MACE-MPA-0+D3(BJ) (machine-learned potential) predicts that ScAl2Ga2N5 in I-4m2 (+0.5% biaxial strain in the (001) plane) has a strain energy per atom of 0.334 meV atom⁻¹ and a ⟨σ∥⟩ (tension positive) of 0.918 GPa.
MACE-MPA-0 (machine-learned potential) predicts that CrWN2 in Pmm2 (+1.6% (001) biaxial strain) has a strain energy per atom of 9.864 meV atom⁻¹ and a ⟨σ∥⟩ (tension positive) of 10.59 GPa.
GFN1-xTB (tight binding) gives In2PAs in Pm (+0.8% (001) biaxial strain) a strain energy per atom of 1.025 meV atom⁻¹ and a ⟨σ∥⟩ (tension positive) of 0.758 GPa.
GGA-PBEsol predicts that AgCuPS4 in I-4 (+1.5% (001) biaxial strain) has a strain energy per atom of 0.932 meV atom⁻¹ and a ⟨σ∥⟩ (tension positive) of 0.550 GPa.